Simulation summary

r2SCAN gives hexagonal Al9Mn2Y (P6/mmm, hexagonal) a ΔHf of -0.2 eV per atom.
r²SCAN+rVV10 predicts that monoclinic In3PaSe6Sr2 (C2/m, monoclinic) has a ΔHf of -1.4 eV per atom.
r²SCAN+rVV10 predicts that trigonal Cl8CuGa2Rb (P-3, trigonal) has a ΔHf of -1.5 eV per atom.
r²SCAN+rVV10 predicts that triclinic C24H30B2N2O2 (P-1, triclinic) has a ΔHf of -0.2 eV per atom.
r²SCAN+rVV10 gives monoclinic C4H12ORe (C2/c, monoclinic) a ΔHf of -0.1 eV per atom.
r2SCAN predicts that tetragonal Ni2PtSc5 (I4/mcm, tetragonal) has a ΔHf of -0.6 eV per atom.
r²SCAN+U gives Sr2GdWO6 (C2/m) a ΔHf of -3.1 eV per atom.
r²SCAN+U gives monoclinic KMnF4·H2O (C2/c, monoclinic) a ΔHf of -2.3 eV per atom.